{"compound": "SrMg6Ga2", "space_group": "P4/mmm", "method": "BLYP", "electronic DOS in a window of about ±0.4 eV centered on the Fermi energy [states/eV per atom]": 0.407}
{"compound": "TiWAl", "space_group": "I4mm", "method": "r2SCAN", "ΔH_f [eV atom⁻¹]": -0.15}
{"compound": "HfZrO4", "space_group": "Cmmm", "method": "PET-MAD-S 1.6 (machine-learned potential)", "mean atomic volume [Å3/atom]": 12.7}
{"compound": "CaB2SiO6", "space_group": "R-3", "method": "r2SCAN", "electron band mass [m₀]": 2.09}